Simulation summary

Crystal & Symmetry & System & Functional & (001) out-of-plane strain [%] \\
\hline
Mg2CdZnO4 & P4mm & -3% biaxial strain in the (001) plane & r²SCAN & 6.452 \\
AgHg2InSe4 (silver mercury indium selenide) & I-42m, No. 121 & under biaxial strain of -3% in the (001) plane & r²SCAN & 4.504 \\
Nb-Ag compound Nb8Ag & I4/mmm, No. 139 & under biaxial strain of -0.5% in the (001) plane & r²SCAN & 0.536 \\
AgAlSnS4 (silver aluminum tin sulfide) & I-4, No. 82 & under biaxial strain of +1.6% in the (001) plane & r²SCAN & -2.099 \\
CSi7 & P-4m2, No. 115 & under biaxial strain of +0.5% in the (001) plane & r²SCAN & -0.354 \\
AsB4PSb2 & I-42m, No. 121 & under biaxial strain of -1.5% in the (001) plane & r²SCAN & 0.751 \\
LaNbO4 & I41/a & +1.6% biaxial strain in the (001) plane & r²SCAN & -1.355 \\
Cd2SSe & I41/amd & -1.5% biaxial strain in the (001) plane & r²SCAN & 1.239 \\